DFT results

rVV10 run on C6H13ClN2 [Cmc21], at 2 GPa (remark: without LO-TO splitting) finished: highest-frequency Γ mode without LO–TO splitting = 3108 cm^-1
hybrid DFT (HSE06) run on ZnSc4As4S [R3m] finished: computed direct band gap = 2.069 eV
DFT-PBEsol run on Au3Ni4In2 [C2/m], -2% biaxial strain in the (001) plane finished: DOS near EF (about ±0.2 eV) = 0.452 states/eV per atom, elastic strain energy = 9.614 meV per atom, average in-plane stress (tensile positive) = -5.434 GPa
PET-OMat-S (machine-learned potential) run on Cd₁₂V [Im3̄] finished: B0 = 45 GPa
DFT (r2SCAN) run on La2STeH2 [P-3m1], +2% uniaxial strain along [1-100] finished: electron effective mass = 0.39 mₑ
rev-vdW-DF2 run on HfPtS₄ [P1], at 3 GPa finished: hole effective mass mh* harmonically averaged over directions = 0.710 mₑ
hybrid DFT (HSE06) run on AlN₄Sc₂Y [Cmm2] finished: volume = 11.6 Å³ per atom
SevenNet-l3i5 (machine-learned potential) run on NbCoSi [R-3m] finished: G_VRH = 44.91 GPa, Young's modulus (Voigt–Reuss–Hill average) = 122.6 GPa, elastic stiffness constant C11 = 227.2 GPa, elastic stiffness constant C12 = 148.6 GPa, elastic stiffness constant C13 = 120.6 GPa, elastic stiffness constant C33 = 164.9 GPa
hybrid DFT (HSE06) run on BiBr₆KMg [P312], at 3 GPa finished: computed energy gap = 4.26 eV
DFT-PBEsol run on O₆PbTeTi [P6̄c2] finished: electron effective mass = 0.60 mₑ
DFT (LDA) run on La₂MnNi₃Sn₄ [P4̄m2] (remark: not the ground state; doubtful: it includes the strain energy of another functional's geometry) finished: formation enthalpy = -0.46 eV/atom
r²SCAN+D3(BJ) run on B₂C₈CdN₈ [P3̄m1] finished: elastic stiffness constant C33 = 31.21 GPa, elastic stiffness constant C44 = 5.28 GPa, Hill-averaged Poisson ratio = 0.344